Formula	Symmetry	Case	Method	Remark	Result
monoclinic HfO2	P21/c	C on O's site next to Nb on Hf's site, charge +3, on the O site with 3 Hf at 2.04 to 2.14 Å, atom: O with 1 C at 1.50 Å, 1 Nb at 2.12 Å and 2 Hf at 2.33 to 2.51 Å, 1.5 Å from the defect	r2SCAN	-	ground-state Bader charge of O -1.17 e; Δq_Bader(O) relative to the pristine bulk 0.12 e
monoclinic ZrO2(-111) hydroxylated to 4.5 bridged OH groups/nm²	-	surface O atom (bonded to H and Zr; accepting an H bond from S; 0.4 Å above the adsorbate-free surface's top heavy atom) beside intact adsorbed BuSH, adsorbed at an areal density of 0.75/nm²	r2SCAN on r2SCAN+rVV10 geometries	at best metastable, as a reacted form is lower; a bond of the surface opens	ground-state Bader charge of O -1.28 e; QTAIM charge of O in the presence of the core hole, including the hole's charge -0.80 e
hydroxylated α-cristobalite SiO2(101) (single silanols, 4.9 OH/nm²)	-	surface O atom (bonded to H and Si, and to Al of the adsorbate; donating an H bond to O; 0.1 Å below the adsorbate-free surface's top heavy atom) beside the adsorbed product of the step O-AlMe2* + N2H4 → O-AlMe(NHNH2)* + CH4 (earlier: AlMe3 monomer binds at O-H and loses Me as CH4), adsorbed at an areal density of 0.61/nm²	r2SCAN on r2SCAN+rVV10 geometries	the product may have lower forms	ground-state Bader charge of O -1.55 e; QTAIM charge of O in the presence of the core hole, including the hole's charge -0.94 e